Formula, Functional, Closest atomic contact across the interface [Å], Φ(Cu3Ge) − Φ(WN) [eV]
orthorhombic Cu3Ge (001)/hexagonal WN (10-12), r2SCAN+rVV10, 2.47, 0.319